| Formula | System | Method | Remark | Result |
|---|---|---|---|---|
| 0.50 ML O/W(110) in the (2×1) phase (3-fold hollow sites) | reaction MoO2Cl2 → MoO2Cl* + Cl*, 1.13 nm² surface unit cell | RPBE//r2SCAN+rVV10 | not checked against measurements; a structure isn't fully relaxed; other bonds change too | reaction energy (from the separated reactants to the adsorbed products, with the surface annealed) -0.59 eV |
| a-HfO2 (6.7 OH/nm²) | reaction O-H* + ZnEt2 → O-ZnEt* + C2H6 (ZnEt2 = diethylzinc), 1.19 nm² surface unit cell | ωB97M-V//r2SCAN+rVV10 | not checked against measurements; one patch of a glass that a learned potential made | reaction energy (from the separated reactants to the adsorbed products) -2.22 eV; reaction energy (from the separated reactants to the separated products) -1.89 eV; reaction energy (from the separated reactants to the separated products, with the surface annealed) -2.01 eV; desorption energy of the gaseous product 0.33 eV |
| bare Mo(110) | reaction Ru(cymene)(chd) → Ru(cymene)* + chd* (Ru(cymene)(chd) = (1,3-cyclohexadiene)(p-cymene)ruthenium), 1.12 nm² cell | rev-vdW-DF2//r2SCAN+rVV10 | not checked against measurements | reaction energy (from the separated reactants to the adsorbed products, with the surface annealed) -4.13 eV |
| bare Co(0001) slab | reaction C4H7O* + H2O → butanal + OH* at a full inhibitor layer of butanal (bound by butanal → C4H7O* + ½ H2; 6.1 per nm²), 1.47 nm² surface unit cell | optB88-vdW//r2SCAN+rVV10 | r2SCAN+rVV10 missed its lab check on layers' densities and losses; other bonds change too | reaction energy (from the separated reactants to the separated products) 1.04 eV; desorption energy of the gaseous product 0.20 eV |
| amorphous Al2O3 with 7.2 F per nm² | reaction F* + Hf(MeCp)2Me(OMe) → Me* + Hf(MeCp)2F(OMe) (Hf(MeCp)2Me(OMe) = methoxo(methyl)bis(methylcyclopentadienyl)hafnium), 2.22 nm² cell | HSE06-D3(BJ)//r2SCAN+rVV10 | not checked against measurements; one patch of a glass that a learned potential made; the slab has a lower form | reaction energy (from the separated reactants to the adsorbed products) -1.36 eV |
| a-SiO2 (4.1 OH/nm²) | reaction O-H* + AlHMe2 → O-AlHMe* + CH4 (AlHMe2 = hydridodimethylaluminium), 1.45 nm² surface unit cell | r2SCAN+rVV10 | not checked against measurements; one patch of a glass that a learned potential made; the gaseous product is hardly bound there; the slab has a lower form | reaction energy (from the separated reactants to the adsorbed products) -2.14 eV |
| a-Si3N4 slab terminated by NH2 (4.3 nm⁻²) and NH (4.3 nm⁻²) | reaction N-H* + Hf(NMe2)4 → N-Hf(NMe2)3* + HNMe2 (Hf(NMe2)4 = tetrakis(dimethylamido)hafnium) at a full inhibitor layer of (3-aminopropyl)triethoxysilane (bound by APTES → SiC9H22NO3* + H*; 1.7 per nm²), 1.16 nm² surface unit cell | HSE06-D3(BJ)//r2SCAN+rVV10 | not checked against measurements; its edge-sharing tetrahedra may be unusually reactive; one patch of a glass that a learned potential made; the reference layer relaxed to a lower form; the slab has a lower form | reaction energy (from the separated reactants to the adsorbed products) -1.30 eV |
| Si0.5Ge0.5(100), with OH on each dimer's Si and H on its Ge, on alternate sides of the row | reaction Ge-H* + RuO4 → Ge-(RuO4·H)*, 1.22 nm² cell | HSE06-D3(BJ)//r2SCAN+rVV10 | not checked against measurements; one random arrangement of the alloy | reaction energy (from the separated reactants to the adsorbed products, with the surface annealed) -4.00 eV |
| pristine TiN(100) | reaction Y(MeCp)3 → C18H20Y* + H* (by C-H scission, on the surface's metal atoms; Y(MeCp)3 = tris(methylcyclopentadienyl)yttrium), 1.16 nm² surface unit cell | r2SCAN+rVV10 | not checked against measurements | reaction energy (from the separated reactants to the adsorbed products) -1.30 eV |
| bare Pt(111) | reaction Ru(EtCp)(NC4H4) → C11H12NRu* + H* (by C-H scission; Ru(EtCp)(NC4H4) = (ethylcyclopentadienyl)(pyrrolyl)ruthenium), 1.07 nm² cell | optB88-vdW//r2SCAN+rVV10 | not checked against measurements; its electronic state is in doubt | reaction energy (from the separated reactants to the adsorbed products, with the surface annealed) -2.43 eV |
| bare Ru(0001) slab | reaction MoO2(acac)2 → C10H13MoO6* + H* (by C-H scission; MoO2(acac)2 = bis(acetylacetonato)dioxomolybdenum), 1.57 nm² surface unit cell | rev-vdW-DF2//r2SCAN+rVV10 | not checked against measurements; a structure isn't fully relaxed | reaction energy (from the separated reactants to the adsorbed products, with the surface annealed) -3.93 eV |
| model native oxide of W: a-WO3, 4.1 OH nm⁻² | reaction O-[C6H11]* + MoO2Cl2 → O-MoOCl2(O[C6H11])* at a full inhibitor layer of 3-hexyne (bound by hexyne + H* → C6H11*; 2.7 per nm²), 1.46 nm² surface unit cell | r2SCAN+rVV10 | not checked against measurements; a surface atom is drawn up, over an unknown barrier; one patch of a glass that a learned potential made | reaction energy (from the separated reactants to the adsorbed products) 0.66 eV |
| bare Cu(111) | reaction CoCp(CO)2 → C7H4CoO2* + H* (by C-H scission; CoCp(CO)2 = dicarbonyl(cyclopentadienyl)cobalt), 0.88 nm² cell | RPBE//r2SCAN+rVV10 | not checked against measurements | reaction energy (from the separated reactants to the adsorbed products) 1.25 eV |
| Si(100)-(2×1):Cl with one Cl per dimer atom | reaction Ru(PhEt)(Et-chd) → Ru(PhEt)* + Et-chd (Ru(PhEt)(Et-chd) = (1-ethyl-1,4-cyclohexadiene)(ethylbenzene)ruthenium), 1.18 nm² surface unit cell | HSE06-D3(BJ)//r2SCAN+rVV10 | not checked against measurements | reaction energy (from the separated reactants to the adsorbed products) 0.41 eV; reaction energy (from the separated reactants to the separated products) 0.98 eV; desorption energy of the gaseous product 0.58 eV |
| clean (010) surface of orthorhombic NiSi (Pnma, b < a and b < c) | reaction MoO2Cl2 → MoO2Cl* + Cl* at a full inhibitor layer of butanethiol (bound by BuSH → C4H9S* + H*; 4.4 per nm²), less one molecule per cell,, 1.13 nm² surface unit cell | r2SCAN+rVV10 | not checked against measurements; the reference layer relaxed to a lower form; the slab has a lower form | reaction energy (from the separated reactants to the adsorbed products) -2.74 eV |
| Ru(0001) surface covered by disordered RuO2 with 3.8 OH/nm² (Ru native-oxide model) | reaction C3H9OSi* + H2O → C3H10OSi + OH* at a full inhibitor layer of (dimethylamino)trimethylsilane (bound by SiMe3(NMe2) + H* → SiC3H9* + C2H7N; 2.5 per nm²), 1.57 nm² surface unit cell | optB88-vdW//r2SCAN+rVV10 | r2SCAN+rVV10 missed its lab check on layers' densities and losses; a structure isn't fully relaxed; its electronic state is in doubt; one patch of a glass that a learned potential made | reaction energy (from the separated reactants to the adsorbed products) 0.22 eV; desorption energy of the gaseous product 0.56 eV |